Calculated properties

Compound, Space group, Method, Remark, Result, experiment
NaCuNb2S4, P-6m2, HSE06, -, calculated bandgap 0.00 eV, -
B4 Lu1 Sc1, P6/mmm, r2SCAN, -, cell volume per atom 10.6 Å3/atom, -
S3 Sn1 Th1, Pnma, r2SCAN+rVV10, -, ρ_calc 5.17 g/cm³; decomposition energy (negative if stable) 131 meV/atom; cohesive energy per atom 5.30 eV/atom, -
Cr2 O11 Si4, P1, r2SCAN+U, -, calculated bandgap 3.75 eV, -
As1 At3 Cd2 Hg1, Pmm2, r2SCAN+rVV10, -, magnetic moment per atom 0.00 μB/atom, -
Al2 Cr1 O4, Imma, r2SCAN, -, ρ_calc 4.15 g/cm³; cohesive energy per atom 5.91 eV/atom, -
F3 P1 S1, Pnma, r2SCAN+D4, -, ρ_calc 2.14 g/cm³; decomposition energy (negative if stable) -34 meV/atom, -
F6 K2 Lu1 Na1, I4/m, HSE06, -, calculated bandgap 8.46 eV, -
B2 KF, -, r2SCAN, -, ρ_calc 3.00 g/cm³; decomposition energy (negative if stable) 57 meV/atom; cohesive energy per atom 3.74 eV/atom, "KF (Fm-3m): density = 2.5 g/cm³ (specific gravity), cohesive energy = 3.81 eV per atom"
Ni1 Pt4 Y1, R3m, r2SCAN, -, cell volume per atom 16.5 Å3/atom, -
CoFe2Se4, Cmcm, r2SCAN, -, ρ_calc 4.85 g/cm³; cohesive energy per atom 3.75 eV/atom, -
Nd1 Pt2, Fd3̄m, PBE, 4f moments left out, magnetic moment per atom 0.00 μB/atom, saturation moment per atom = 0.703 μB